DFT results

[harmonic transition-state theory on r2SCAN+rVV10//rev-vdW-DF2] the reaction cyclo[CCHCHCHCH]* → CHCHCHCHC* on Ru(10-15) (remark: the same calculation in rev-vdW-DF2 missed its lab check on barriers): log10(k_1/s⁻¹), forward step, T = 200 °C = 5.0, log10(k_1/s⁻¹), forward step, T = 300 °C = 6.3, log10(k_1/s⁻¹), forward step, T = 400 °C = 7.3, log10(k_rev/s⁻¹) at 300 °C = 4.2
[harmonic transition-state theory on r2SCAN+rVV10//rev-vdW-DF2] dissociation step *CHC → *CH + *C on the (321) facet of Mo (remark: the same calculation in rev-vdW-DF2 missed its lab check on barriers): log10(k_1/s⁻¹), forward step, T = 200 °C = -1.7, log10(k_1/s⁻¹), forward step, T = 300 °C = 0.9, log10(k_1/s⁻¹), forward step, T = 400 °C = 2.8, lg(k_rev/s⁻¹) at 300 °C, site-normalised, unit coverages = 2.7